Within transition-state theory on rev-vdW-DF2//r2SCAN+rVV10, (2,4-dimethylpentadienyl)(ethylcyclopentadienyl)ruthenium adsorbed on a full inhibitor layer of bis(dimethylamino)dimethylsilane (bound by SiMe2(NMe2)2 + H* → SiC4H12N* + C2H7N; 2.1 per nm²), less one molecule per cell, on a-SiO2 slab with 4.1 surface OH per nm² (slab cell with a surface area of 1.45 nm²) (remark: not checked against measurements; one patch of a glass that a learned potential made; the reference layer relaxed to a lower form; the slab has a lower form; with estimated vibrations) is found to have an Arrhenius desorption activation energy of the intact molecule at 250 °C of 0.69 eV, a log10 of the first-order rate constant for molecular desorption in s⁻¹ at 150 °C of 10.6 and a log10 of the first-order rate constant for molecular desorption in s⁻¹ at 250 °C of 12.2.
H2O adsorbed on a full inhibitor layer of CF3COOH (bound by CF3COOH + NH2* → C2O2F3* + NH3; 3.4 per nm²) on amorphous Si3N4 with 4.3 NH2 and 4.3 NH per nm² (1.16 nm² cell) was studied in transition-state theory on r2SCAN+rVV10 (remark: this method missed its lab check on layers' densities and losses; one patch of a glass that a learned potential made; the slab has a lower form), where its Arrhenius desorption activation energy of the intact molecule at 250 °C equals 0.50 eV, its log10 A (s⁻¹), molecular desorption, 250 °C equals 15.2, its log10 of the first-order rate constant for molecular desorption in s⁻¹ at 150 °C equals 9.2, its log10 of the first-order rate constant for molecular desorption in s⁻¹ at 250 °C equals 10.4, its log10 of the first-order rate constant for molecular desorption in s⁻¹ at 350 °C equals 11.1 and its log10 of the first-order rate constant for molecular desorption in s⁻¹ at 450 °C equals 11.7.